{"formula": "S4Se2Sn3", "case": "2D form", "xc": "HSE06@PBE", "E_vac − E_CBM [eV]": 4.94}
{"formula": "WMoO6", "case": "sheet, +1% biaxial strain in its plane", "xc": "r2SCAN meta-GGA", "remark": "doubtful", "E_vac − E_CBM [eV]": 7.46}
{"formula": "CdO6Sn5", "case": "2D form, biaxial in-plane strain ε = -0.8%", "xc": "DFT-LDA", "remark": "doubtful", "E_vac − E_CBM [eV]": 3.70}
{"formula": "Se3Sn4Te", "case": "2D form, biaxial in-plane strain ε = +1.5%", "xc": "HSE06 hybrid DFT", "E_vac − E_CBM [eV]": 3.23}